{"compound": "Ga₆N₄PAs", "space_group": "P3m1", "method": "GGA-PBEsol", "remark": "without LO-TO splitting", "top optical phonon [cm⁻¹]": 636}
{"compound": "V₈Rh", "space_group": "I4/mmm", "system": "-1.2% uniaxial strain along [001]", "method": "PET-OMat-S (machine-learned potential)", "remark": "without LO-TO splitting", "top optical phonon [cm⁻¹]": 316}
{"compound": "ordered Hg₀.₂Cd₀.₈S₀.₂Te₀.₈", "space_group": "R3m", "system": "+1.6% biaxial strain in the (0001) plane", "method": "Stillinger-Weber (force field)", "remark": "without LO-TO splitting", "top optical phonon [cm⁻¹]": 322}
{"compound": "Ti₂HfNbRu₄", "space_group": "P4/mmm", "method": "GGA-PBEsol", "remark": "without LO-TO splitting", "top optical phonon [cm⁻¹]": 300}
{"compound": "ZnIn₂SnO₆", "space_group": "R3", "system": "+2.4% uniaxial strain along [0001], other dimensions held", "method": "GGA-PBEsol", "remark": "without LO-TO splitting", "top optical phonon [cm⁻¹]": 592}
{"compound": "V₂CIn", "space_group": "P6₃/mmc", "method": "PET-OMat-S (machine-learned potential)", "remark": "without LO-TO splitting", "top optical phonon [cm⁻¹]": 658}
{"compound": "Fe₅Ni", "space_group": "P4/mmm", "method": "PET-OMat-S (machine-learned potential)", "remark": "not the ground state; without LO-TO splitting", "top optical phonon [cm⁻¹]": 308}
{"compound": "SbSO", "space_group": "I4/mmm", "method": "r²SCAN", "remark": "without LO-TO splitting", "top optical phonon [cm⁻¹]": 522}
{"compound": "ordered Sn₀.₆Ge₀.₄Se₂", "space_group": "P3̄m1", "method": "r2SCAN+rVV10", "remark": "doubtful: it relaxed to a cell whose proportions differ from the given one's by over 8%; without LO-TO splitting", "top optical phonon [cm⁻¹]": 285}
{"compound": "Zr3V3N4", "space_group": "R32", "method": "PET-OMAD-S (machine-learned potential)", "remark": "without LO-TO splitting", "top optical phonon [cm⁻¹]": 694}
{"compound": "Ta2TiVN4", "space_group": "P4mm", "method": "GGA-PBEsol", "remark": "without LO-TO splitting", "top optical phonon [cm⁻¹]": 679}
{"compound": "HfCrPt₄", "space_group": "Pmmm", "method": "PET-OMat-S (machine-learned potential)", "remark": "not the ground state; without LO-TO splitting", "top optical phonon [cm⁻¹]": 199}
{"compound": "InRhTe₂", "space_group": "R3̄m", "method": "MACE-MPA-0 (machine-learned potential)", "remark": "without LO-TO splitting", "top optical phonon [cm⁻¹]": 199}
{"compound": "Cu₃VSSe₃", "space_group": "R3m", "method": "r²SCAN", "remark": "without LO-TO splitting", "top optical phonon [cm⁻¹]": 429}
{"compound": "ordered Al₀.₂₅Sc₀.₂₅In₀.₅N", "space_group": "P2/m", "method": "r²SCAN", "remark": "without LO-TO splitting", "top optical phonon [cm⁻¹]": 659}
{"compound": "MgYGaO₄", "space_group": "Imma", "method": "GGA-PBEsol", "remark": "without LO-TO splitting", "top optical phonon [cm⁻¹]": 666}
{"compound": "VN₂F₄", "space_group": "P1̄", "method": "r2SCAN+D3(BJ)", "remark": "without LO-TO splitting", "top optical phonon [cm⁻¹]": 2420}
{"compound": "Ba₃Sb₂", "space_group": "P3̄m1", "method": "GGA-PBEsol", "remark": "without LO-TO splitting", "top optical phonon [cm⁻¹]": 112}
{"compound": "BeZn₃S₄", "space_group": "P4̄m2", "method": "r2SCAN+D3(BJ)", "remark": "without LO-TO splitting", "top optical phonon [cm⁻¹]": 573}
{"compound": "RaAu₂Cl₆", "space_group": "Immm", "method": "PET-MAD-S 1.6 (machine-learned potential)", "remark": "without LO-TO splitting", "top optical phonon [cm⁻¹]": 308}
{"compound": "Nb5Pd", "space_group": "Cmmm", "system": "+2% biaxial strain in the (010) plane", "method": "HSE", "remark": "without LO-TO splitting", "top optical phonon [cm⁻¹]": 226}
{"compound": "V₃P", "space_group": "Pm3̄n", "method": "GGA-PBEsol", "remark": "without LO-TO splitting", "top optical phonon [cm⁻¹]": 352}
{"compound": "Ba₂YO₃F", "space_group": "P4/nmm", "method": "HSE", "remark": "without LO-TO splitting", "top optical phonon [cm⁻¹]": 572}
{"compound": "ordered Zr₀.₅Hf₀.₅S₁.₅Te₀.₅", "space_group": "P3m1", "system": "+1% biaxial strain in the (0001) plane, other dimensions held", "method": "r2SCAN+rVV10", "remark": "without LO-TO splitting", "top optical phonon [cm⁻¹]": 316}
{"compound": "SBr", "space_group": "Aea2", "system": "at 4 GPa", "method": "LDA", "remark": "doubtful: it relaxed to a cell whose proportions differ from the given one's by over 8%; without LO-TO splitting", "top optical phonon [cm⁻¹]": 544}
{"compound": "Sn₂Ge₅C", "space_group": "R3m", "method": "PET-MAD-S 1.6 (machine-learned potential)", "remark": "without LO-TO splitting", "top optical phonon [cm⁻¹]": 503}
{"compound": "Ba₂ZrSnO₆", "space_group": "Fm3̄m", "system": "at 1.5 GPa", "method": "GGA-PBEsol", "remark": "without LO-TO splitting", "top optical phonon [cm⁻¹]": 782}
{"compound": "ordered ZnSe₀.₂₅Te₀.₇₅", "space_group": "P4/mmm", "method": "HSE", "remark": "without LO-TO splitting", "top optical phonon [cm⁻¹]": 147}
{"compound": "YHfP₂", "space_group": "R3̄m", "method": "GGA-PBEsol", "remark": "without LO-TO splitting", "top optical phonon [cm⁻¹]": 352}
{"compound": "CaCo₂Si₂", "space_group": "I4/mmm", "method": "HSE", "remark": "without LO-TO splitting", "top optical phonon [cm⁻¹]": 408}
{"compound": "ordered CdS₀.₂₅Se₀.₂₅Te₀.₅", "space_group": "P4̄2m", "system": "+6.75% shear strain between [001] and [100]", "method": "r²SCAN", "remark": "without LO-TO splitting", "top optical phonon [cm⁻¹]": 239}
{"compound": "Hf₂SnS₃Te₃", "space_group": "P3m1", "method": "r2SCAN+rVV10", "remark": "without LO-TO splitting", "top optical phonon [cm⁻¹]": 302}